Q: What does MACE-MPA-0 (machine-learned potential) give for Sn3SiO8 (R-3) (remark: without LO-TO splitting)?
A: The highest Γ-point phonon frequency is 708 cm^-1.

Q: What does DFT-r2SCAN give for platinum diarsenide (Pa-3) (remark: without LO-TO splitting)?
A: The highest Γ-point phonon frequency is 288 cm^-1.

Task: estimate the DFT-PBEsol result for rubidium nickel chloride (P6_3/mmc) (-3% biaxial strain in the (0001) plane, other dimensions held) (remark: without LO-TO splitting).
Answer: highest Γ-point phonon frequency 305 cm^-1

Task: estimate the PET-OMat-S (machine-learned potential) result for ZrTi2CrC4 (C2/m) (remark: without LO-TO splitting).
Answer: highest Γ-point phonon frequency 707 cm^-1

Q: What does PET-MAD-S 1.6 (machine-learned potential) give for mercury indium selenide (I-4) (remark: without LO-TO splitting)?
A: The highest Γ-point phonon frequency is 213 cm^-1.

Q: What does DFT-PBE give for ordered Ga0.5Al0.5N (P3m1) (remark: without LO-TO splitting)?
A: The highest Γ-point phonon frequency is 684 cm^-1.

Task: estimate the AM05 result for TiSi (Cmmm) (remark: without LO-TO splitting).
Answer: highest Γ-point phonon frequency 374 cm^-1

Q: What does MACE-MPA-0 (machine-learned potential) give for ordered Mg0.2Hg0.8O (R3m) (remark: without LO-TO splitting)?
A: The highest Γ-point phonon frequency is 543 cm^-1.

Task: estimate the SevenNet-l3i5 (machine-learned potential) result for VNiSi (F-43m) (remark: without LO-TO splitting).
Answer: highest Γ-point phonon frequency 401 cm^-1

Q: What does PET-OMat-S (machine-learned potential) give for PtNiSi (F-43m) (at 15 GPa) (remark: without LO-TO splitting)?
A: The highest Γ-point phonon frequency is 309 cm^-1.

Task: estimate the PET-OMat-S (machine-learned potential) result for Co10NiAg (P3m1) (remark: without LO-TO splitting).
Answer: highest Γ-point phonon frequency 290 cm^-1

Task: estimate the DFT-PBE result for PbSn (R-3m) (+3% biaxial strain in the (10-10) plane, other dimensions held) (remark: without LO-TO splitting).
Answer: highest Γ-point phonon frequency 56 cm^-1

Q: What does DFT-PBEsol give for Zr5Al2C3 (R-3m) (remark: without LO-TO splitting)?
A: The highest Γ-point phonon frequency is 602 cm^-1.

Task: estimate the MACE-MPA-0 (machine-learned potential) result for Ba3ZrSn2O9 (Cmmm) (remark: without LO-TO splitting).
Answer: highest Γ-point phonon frequency 685 cm^-1

Task: estimate the DFT (LDA) result for MgZnF4 (Cmmm) (remark: without LO-TO splitting).
Answer: highest Γ-point phonon frequency 534 cm^-1

Q: What does DFT (LDA) give for an atomically thin sheet of PbZnSe2 (+1.5% biaxial strain in its plane) (remark: without LO-TO splitting)?
A: The highest Γ-point phonon frequency is 253 cm^-1.